Simulation summary

According to r²SCAN, TiMnGaC in P-3m1 has a 11 component of the elastic stiffness tensor in Voigt notation of 303 GPa, a 12 component of the elastic stiffness tensor in Voigt notation of 70.9 GPa, a 13 component of the elastic stiffness tensor in Voigt notation of 78.0 GPa, a 33 component of the elastic stiffness tensor in Voigt notation of 289 GPa, a 44 component of the elastic stiffness tensor in Voigt notation of 115 GPa and a 14 component of the elastic stiffness tensor in Voigt notation of -7.6 GPa. At the r2SCAN+rVV10 level, Ba3Te2Se in Immm shows a 11 component of the elastic stiffness tensor in Voigt notation of 60.4 GPa, a 12 component of the elastic stiffness tensor in Voigt notation of 10.1 GPa, a 13 component of the elastic stiffness tensor in Voigt notation of 33.9 GPa, a 22 component of the elastic stiffness tensor in Voigt notation of 82.5 GPa, a 23 component of the elastic stiffness tensor in Voigt notation of 10.0 GPa and a 33 component of the elastic stiffness tensor in Voigt notation of 60.6 GPa. According to r²SCAN, Nb4 Ta2 W1 in P-1 has a 11 component of the elastic stiffness tensor in Voigt notation of 247 GPa, a 12 component of the elastic stiffness tensor in Voigt notation of 174 GPa, a 13 component of the elastic stiffness tensor in Voigt notation of 171 GPa, a 22 component of the elastic stiffness tensor in Voigt notation of 255 GPa, a 23 component of the elastic stiffness tensor in Voigt notation of 169 GPa and a 33 component of the elastic stiffness tensor in Voigt notation of 259 GPa. According to r²SCAN, Cu1 H2 O12 Se4 Sr2 in P-1 has a 24 component of the elastic stiffness tensor in Voigt notation of -3.0 GPa, a 25 component of the elastic stiffness tensor in Voigt notation of 2.8 GPa, a 26 component of the elastic stiffness tensor in Voigt notation of 0.1 GPa, a 34 component of the elastic stiffness tensor in Voigt notation of 1.4 GPa, a 35 component of the elastic stiffness tensor in Voigt notation of 0.1 GPa and a 36 component of the elastic stiffness tensor in Voigt notation of -2.4 GPa.